Calculated properties

According to rev-vdW-DF2, AlHCl2 adsorbed on Al-terminated NiAl(100) has a shortest bond from adsorbate Al to surface Al of 2.53 Å, a shortest interfacial Cl–Al bond, adsorbate Cl to surface Al of 2.35 Å, an internal Al-Cl bond length of the adsorbate of 2.38 Å and an internal Al-H bond length of the adsorbate of 1.59 Å.
At the rev-vdW-DF2 level, Al(CH3CH(CH2)CH3)3 adsorbed on Al/Sc-terminated Al3Sc(111) precovered with 15.3 Al per nm² (2.03 nm² cell) (remark: the surface itself rearranges; an adsorbed state may be short-lived) shows a shortest bond from adsorbate Al to surface Al of 2.69 Å, a shortest interfacial C–Al bond, adsorbate C to surface Al of 2.15 Å, a r_max(Al–C), adsorbate-internal bonds of 2.31 Å and a r_max(C–C), adsorbate-internal bonds of 1.54 Å.
At the rev-vdW-DF2 level, AlCl/D0_23-ZrAl3(110) (Al-terminated) (remark: some starts fell apart, so it may be short-lived) shows a shortest bond from adsorbate Al to surface Al of 2.55 Å and an internal Al-Cl bond length of the adsorbate of 2.14 Å.
According to rev-vdW-DF2, Al(C2H5)3 adsorbed on Al-terminated θ-CuAl2(001) precovered with 1.1 iPr-amd per nm² (1.83 nm² cell, iPr-amd: N,N'-diisopropylacetamidinate) (remark: the surface itself rearranges; the layer rearranges into a higher form than its reference, and a lower one may exist) has a shortest bond from adsorbate Al to surface Al of 2.67 Å, a shortest interfacial C–Al bond, adsorbate C to surface Al of 2.29 Å, a r_max(Al–C), adsorbate-internal bonds of 2.16 Å and a r_max(C–C), adsorbate-internal bonds of 1.54 Å.